First-principles data

[HSE06 hybrid DFT] tetragonal ScBiSe (110) (space group No. 129), 5.4 Å thick layer (remark: doubtful): density of electronic states g(E) within roughly 0.2 eV on either side of the Fermi level = 0.416 states/eV per atom
[HSE12] tetragonal MgIrGe (space group No. 129): density of electronic states g(E) within roughly 0.2 eV on either side of the Fermi level = 0.330 states/eV per atom
[HSE12] Sn2HgBi2 (space group P-1), (100) surface, 8.8 Å film (remark: doubtful): density of electronic states g(E) within roughly 0.2 eV on either side of the Fermi level = 0.332 states/eV per atom
[DFT (PBEsol)] cubic Mg3Ga (111) (space group No. 221), 12.4 Å thick layer (remark: doubtful): density of electronic states g(E) within roughly 0.2 eV on either side of the Fermi level = 0.419 states/eV per atom
[r2SCAN meta-GGA] hexagonal Y2ScGa6 (10-10) (space group No. 191), 19.0 Å thick layer: density of electronic states g(E) within roughly 0.2 eV on either side of the Fermi level = 0.464 states/eV per atom
[HISS] hexagonal Y3CuAl3Si2 (space group No. 189): density of electronic states g(E) within roughly 0.2 eV on either side of the Fermi level = 0.331 states/eV per atom
[HSE06 hybrid DFT] LaScNiP2 (space group P63mc), (10-10) surface, 6.9 Å film: density of electronic states g(E) within roughly 0.2 eV on either side of the Fermi level = 0.440 states/eV per atom
[HSE12s] rhombohedral SrCa2Zn2Si2 (11-20) (space group No. 166), 8.3 Å thick layer: density of electronic states g(E) within roughly 0.2 eV on either side of the Fermi level = 0.414 states/eV per atom
[OFR2] Ta2Rh3 (space group Fdd2), (010) surface, 13.1 Å film: density of electronic states g(E) within roughly 0.2 eV on either side of the Fermi level = 0.891 states/eV per atom
[DFT-LDA] tetragonal Sc3Ir2Zn (101) (space group No. 123), 12.1 Å thick layer: density of electronic states g(E) within roughly 0.2 eV on either side of the Fermi level = 0.708 states/eV per atom
[SOGGA] V3S4 (space group C2/m) (remark: not the ground state): density of electronic states g(E) within roughly 0.2 eV on either side of the Fermi level = 0.423 states/eV per atom, degree of spin polarisation around E_F = 10.98 %, maximum local spin moment = 1.669 Bohr magnetons
[r²SCAN+D3(BJ)-ATM] Ti2ZnN MAX phase (10-10), 12.9 Å thick layer: density of electronic states g(E) within roughly 0.2 eV on either side of the Fermi level = 0.638 states/eV per atom
[HSE06 hybrid DFT] monoclinic Au3Ag2CuIn2 (010) (space group No. 8), 6.0 Å thick layer: density of electronic states g(E) within roughly 0.2 eV on either side of the Fermi level = 0.271 states/eV per atom
[r2SCAN meta-GGA] orthorhombic Sr2Zn3 (110) (space group No. 64), 7.4 Å thick layer: density of electronic states g(E) within roughly 0.2 eV on either side of the Fermi level = 0.628 states/eV per atom
[BEEF-vdW] tetragonal V5WRu4 (110) (space group No. 123), 8.5 Å thick layer: density of electronic states g(E) within roughly 0.2 eV on either side of the Fermi level = 1.044 states/eV per atom
[HSE06+D3(BJ)] monoclinic MoReS3Te (space group No. 6), 2D form, 1-layer: density of electronic states g(E) within roughly 0.2 eV on either side of the Fermi level = 0.465 states/eV per atom